DFT results

* Na4CdAs2 [No. 166], -1.2% biaxial strain in the (0001) plane: PBEsol+D3(BJ) theoretical direct gap Eg,dir 0.508 eV
* Mo2As3 [C2/m], -1.6% biaxial strain in the (001) plane: HSE theoretical energy band gap 0.00 eV